a shorted capacitor of polar (Pca21) Hf0.5Zr0.5O2 (111) between Ir(111) electrodes, 6 cation planes thick, ordered alloy, fcc Ir strained to fit the film, abrupt single-domain model, polarization counted from cubic fluorite, with 1/2 O removed for each outermost cation at its top interface, polarized away from the top interface, at the interface that the polarization points toward / r2SCAN+rVV10 (remark: not checked against measurements) / number of contacts per unit area between film O and electrode Ir atoms 6.6 per nm² / minimum distance between O in the film and Ir in the electrode 2.03 angstrom / average contact length d_avg from oxygen in the film to iridium in the electrode 2.09 angstrom / number of contacts per unit area between film Zr and electrode Ir atoms 15.5 per nm² / minimum distance between Zr in the film and Ir in the electrode 2.87 angstrom / average contact length d_avg from zirconium in the film to iridium in the electrode 3.31 angstrom